First-principles data

| formula | case | functional | remark | Cl 2p3/2 binding energy (referenced to the vacuum level of the adsorbate-free surface, calibrated to one measured line) [eV] |
|---|---|---|---|---|
| clean m-HfO$_2$(001) | Cl atom (in Cl4Ta; bonded to Ta; one of 2 alike) of reacted TaCl5 (split into Cl4Ta (on Hf and O) and Cl (on Hf)), areal coverage of 0.95 per square nanometer | r2SCAN ΔSCF on r2SCAN+rVV10 geometries | its lab check passed, but had no case like this; the surface is metastable, as it has a lower form; other products may be lower | 203.95 |